{"compound": "amorphous form of InGaZnO4", "system": "O atom (of a hydroxyl; neighbours Ga at 1.96 Å (which has 4 O), Zn at 2.03 Å (4 O), In at 2.48 Å (5 O); H at 0.983 Å; 0.98 Å from the defect) at interstitial H (charge -1; as a hydroxyl; nearest metals Zn at 2.3 Å, Ga at 2.4 Å, Zn at 2.6 Å, Ga at 2.7 Å and Zn at 2.7 Å)", "method": "r²SCAN", "remark": "not checked against measurements; a learned potential made the glass; the structure isn't a minimum in HSE06; it may ionize in a larger cell; metals trap two of the electrons, and in HSE06 such forms are almost never as stable as charge +1; includes a lasting rearrangement of the glass; without the cell's charged background, about 0.2 eV higher per unit of positive charge; with the core hole its sign may differ", "initial-state ΔBE(O 1s) vs. the O mean in the defect-free film [eV]": 1.11, "O 1s binding energy shift in the initial-state approximation, relative to the same atom without the defect [eV]": 1.20}